{"formula": "Si lattice diffusion in face-centred cubic Rh", "xc": "PBEsol", "remark": "the same calculation in r2SCAN missed its lab check", "E_m of the substitutional Si–Rh vacancy pair [eV]": 1.31}